{"compound": "Pb2SnSSe2", "space_group": "P-3m1", "method": "DFT (PBEsol)", "remark": "without LO-TO splitting", "ω_max(Γ) [cm⁻¹]": 202}
{"compound": "tetragonal ordered Ta0.8Nb0.2Mo", "space_group": "P4/mmm", "method": "MACE-MPA-0 (machine-learned potential)", "bulk modulus K [GPa]": 268}
{"compound": "monoclinic CrMo2Nb3C4N2", "space_group": "C2/m", "method": "PET-OMat-S (machine-learned potential)", "remark": "not the ground state", "transverse wave speed c_T in a polycrystalline solid [km/s]": 4.383, "Θ_D (elastic) [K]": 656.3}
{"compound": "Hf2PdAu3", "space_group": "P4mm", "system": "(110) surface, 9.9 Å film", "method": "HSE06 hybrid DFT", "density of states within about 0.2 eV of the Fermi energy [states/eV per atom]": 0.379}